Calculated properties

lanthanum nickel aluminum germanide La<sub>2</sub>NiAl<sub>7</sub>Ge<sub>4</sub> (P-42<sub>1</sub>m, No. 113); DFT-r2SCAN; unscreened plasma frequency 2.34 eV; rms Fermi velocity ⟨v_F²⟩^(1/2) 4.24 ×10⁵ m/s; λ × ρ<sub>0</sub> 43.3 ×10⁻¹⁶ Ω m²; minimum plasma frequency 0.98 eV; ω<sub>p</sub>,max 2.78 eV; ρ × λ (best axis) 31.8 ×10⁻¹⁶ Ω m²
F1 Ga2 La6 N1 (Fm-3m, No. 225); r2SCAN+rVV10; unscreened plasma frequency 3.35 eV; rms Fermi velocity ⟨v_F²⟩^(1/2) 4.50 ×10⁵ m/s; λ × ρ<sub>0</sub> 20.7 ×10⁻¹⁶ Ω m²
AgGa<sub>8</sub>Al<sub>5</sub> intermetallic (I-4, No. 82); DFT-r2SCAN; unscreened plasma frequency 4.89 eV; rms Fermi velocity ⟨v_F²⟩^(1/2) 6.70 ×10⁵ m/s; λ × ρ<sub>0</sub> 14.8 ×10⁻¹⁶ Ω m²; minimum plasma frequency 4.82 eV; ω<sub>p</sub>,max 5.04 eV; ρ × λ (best axis) 13.6 ×10⁻¹⁶ Ω m²
MgAu<sub>2</sub>In intermetallic (Pm, No. 6); DFT-r2SCAN; unscreened plasma frequency 7.44 eV; rms Fermi velocity ⟨v_F²⟩^(1/2) 11.7 ×10⁵ m/s; λ × ρ<sub>0</sub> 10.9 ×10⁻¹⁶ Ω m²; minimum plasma frequency 6.76 eV; ω<sub>p</sub>,max 8.39 eV; ρ × λ (best axis) 8.97 ×10⁻¹⁶ Ω m²
Ag<sub>2</sub>In intermetallic (Cmcm, No. 63); DFT-r2SCAN; unscreened plasma frequency 7.86 eV; rms Fermi velocity ⟨v_F²⟩^(1/2) 12.9 ×10⁵ m/s; λ × ρ<sub>0</sub> 10.5 ×10⁻¹⁶ Ω m²; minimum plasma frequency 7.52 eV; ω<sub>p</sub>,max 8.46 eV; ρ × λ (best axis) 9.36 ×10⁻¹⁶ Ω m²
palladium platinum antimonide PdPt<sub>5</sub>Sb<sub>2</sub> (Pbam, No. 55); DFT-r2SCAN; unscreened plasma frequency 3.63 eV; rms Fermi velocity ⟨v_F²⟩^(1/2) 4.27 ×10⁵ m/s; λ × ρ<sub>0</sub> 16.7 ×10⁻¹⁶ Ω m²; minimum plasma frequency 3.40 eV; ω<sub>p</sub>,max 4.04 eV; ρ × λ (best axis) 12.4 ×10⁻¹⁶ Ω m²
MnNi<sub>6</sub>Zn<sub>2</sub> intermetallic (Fmmm, No. 69); DFT-r2SCAN; unscreened plasma frequency 5.03 eV; rms Fermi velocity ⟨v_F²⟩^(1/2) 3.63 ×10⁵ m/s; λ × ρ<sub>0</sub> 9.34 ×10⁻¹⁶ Ω m²; minimum plasma frequency 4.94 eV; ω<sub>p</sub>,max 5.18 eV; ρ × λ (best axis) 8.58 ×10⁻¹⁶ Ω m²
Mg<sub>6</sub>PdGa<sub>3</sub> intermetallic (P2<sub>1</sub>/m, No. 11); DFT-r2SCAN; unscreened plasma frequency 4.23 eV; rms Fermi velocity ⟨v_F²⟩^(1/2) 6.86 ×10⁵ m/s; λ × ρ<sub>0</sub> 20.3 ×10⁻¹⁶ Ω m²; minimum plasma frequency 3.89 eV; ω<sub>p</sub>,max 4.50 eV; ρ × λ (best axis) 17.4 ×10⁻¹⁶ Ω m²
Ba<sub>2</sub>Al<sub>2</sub>Sn<sub>5</sub> intermetallic (P4/mmm, No. 123); DFT-r2SCAN; unscreened plasma frequency 5.00 eV; rms Fermi velocity ⟨v_F²⟩^(1/2) 7.71 ×10⁵ m/s; λ × ρ<sub>0</sub> 16.7 ×10⁻¹⁶ Ω m²; minimum plasma frequency 3.58 eV; ω<sub>p</sub>,max 5.57 eV; ρ × λ (best axis) 14.2 ×10⁻¹⁶ Ω m²
Au1 Mg2 Pt1 Sc2 Zn2 (P-4m2, No. 115); DFT-r2SCAN; unscreened plasma frequency 5.34 eV; rms Fermi velocity ⟨v_F²⟩^(1/2) 6.12 ×10⁵ m/s; λ × ρ<sub>0</sub> 11.1 ×10⁻¹⁶ Ω m²; minimum plasma frequency 5.29 eV; ω<sub>p</sub>,max 5.37 eV; ρ × λ (best axis) 11.0 ×10⁻¹⁶ Ω m²
Pt<sub>2</sub>VAl intermetallic (P4/mmm, No. 123); DFT-r2SCAN; unscreened plasma frequency 3.54 eV; rms Fermi velocity ⟨v_F²⟩^(1/2) 4.48 ×10⁵ m/s; λ × ρ<sub>0</sub> 20.4 ×10⁻¹⁶ Ω m²; minimum plasma frequency 2.76 eV; ω<sub>p</sub>,max 4.73 eV; ρ × λ (best axis) 13.4 ×10⁻¹⁶ Ω m²
CaSc<sub>2</sub>Pd<sub>3</sub> intermetallic (P4/mmm, No. 123); DFT-r2SCAN; unscreened plasma frequency 5.58 eV; rms Fermi velocity ⟨v_F²⟩^(1/2) 6.38 ×10⁵ m/s; λ × ρ<sub>0</sub> 10.7 ×10⁻¹⁶ Ω m²; minimum plasma frequency 5.35 eV; ω<sub>p</sub>,max 5.70 eV; ρ × λ (best axis) 10.5 ×10⁻¹⁶ Ω m²
Hf3ZnC2 (P63/mmc); DFT-r2SCAN; unscreened plasma frequency 3.76 eV; rms Fermi velocity ⟨v_F²⟩^(1/2) 5.56 ×10⁵ m/s; λ × ρ<sub>0</sub> 19.7 ×10⁻¹⁶ Ω m²; minimum plasma frequency 2.05 eV; ω<sub>p</sub>,max 4.37 eV; ρ × λ (best axis) 14.8 ×10⁻¹⁶ Ω m²
Ni5Ir2GaSi2 (P4/mbm); DFT-r2SCAN; unscreened plasma frequency 2.40 eV; rms Fermi velocity ⟨v_F²⟩^(1/2) 1.89 ×10⁵ m/s; λ × ρ<sub>0</sub> 18.3 ×10⁻¹⁶ Ω m²; minimum plasma frequency 1.78 eV; ω<sub>p</sub>,max 2.66 eV; ρ × λ (best axis) 15.5 ×10⁻¹⁶ Ω m²
Ba2Pd2Sb (C2/c); r2SCAN+rVV10; unscreened plasma frequency 1.85 eV; rms Fermi velocity ⟨v_F²⟩^(1/2) 2.55 ×10⁵ m/s; λ × ρ<sub>0</sub> 42.2 ×10⁻¹⁶ Ω m²; minimum plasma frequency 1.19 eV; ω<sub>p</sub>,max 2.29 eV; ρ × λ (best axis) 30.4 ×10⁻¹⁶ Ω m²
Ca<sub>3</sub>LaZn<sub>4</sub> intermetallic (P4/mmm, No. 123); DFT-r2SCAN; unscreened plasma frequency 3.83 eV; rms Fermi velocity ⟨v_F²⟩^(1/2) 5.37 ×10⁵ m/s; λ × ρ<sub>0</sub> 19.2 ×10⁻¹⁶ Ω m²; minimum plasma frequency 3.32 eV; ω<sub>p</sub>,max 4.06 eV; ρ × λ (best axis) 17.9 ×10⁻¹⁶ Ω m²